crystal & case & functional & remark & a_iso(¹¹⁵In) [MHz] & ¹¹⁵In HFCC (smallest-magnitude principal component) [MHz] & middle eigenvalue of the In-115 hyperfine matrix (ordered by magnitude) [MHz] & ¹¹⁵In HFCC (largest-magnitude principal component) [MHz] \\
\hline
amorphous InGaZnO4 of low density (5.24 g/cm³) & In atom (neighbours O at 2.03, 2.09, 2.14, 2.19 and 2.34 Å; H at 2.29 Å; nearest metal Ga at 2.99 Å; 2.29 Å from the defect) at interstitial H (charge 0; as H on metal; nearest metals In at 2.3 Å, Ga at 3.1 Å, In at 3.1 Å, Zn at 3.2 Å and In at 3.2 Å) & HSE06 on r2SCAN geometries & a learned potential made the glass; this method's Ga and In couplings were 30 to 70% too small in two measured radicals; the isotropic part lacks core polarization; this form is never the stable one in HSE06 & -237 & -212 & -248 & -249 \\
amorphous InGaO_x (In/Ga = 1/2) & In atom (neighbours O at 2.05, 2.09, 2.10, 2.13 and 2.54 Å; nearest metal Ga at 3.08 Å; 5.06 Å from the defect) at an O vacancy (charge +1; the missing O was bonded to 3 Ga; nearest metals Ga at 2.0 Å, Ga at 2.1 Å, Ga at 2.4 Å, Ga at 2.8 Å and Ga at 3.3 Å) & HSE06 on r2SCAN geometries & not checked against measurements; a learned potential made the glass; this method's Ga and In couplings were 30 to 70% too small in two measured radicals; the isotropic part lacks core polarization; this form is never the stable one in HSE06 & 230 & 224 & 224 & 240 \\